Simulation summary

TiTaC (I41md) was studied in PBEsol, where its intrinsic resistivity at 300 K equals 28 μΩ·cm.

tetragonal ZrPd2Ag (#139) was studied in r2SCAN, where its intrinsic resistivity at 300 K equals 11 μΩ·cm.

cubic ScRu2Ga (#225) (constrained to the ScCu2Ga lattice) was studied in PBEsol, where its intrinsic resistivity at 300 K equals 30 μΩ·cm.

orthorhombic Zr2HfC3 (#71) was studied in r2SCAN, where its intrinsic resistivity at 300 K equals 17 μΩ·cm.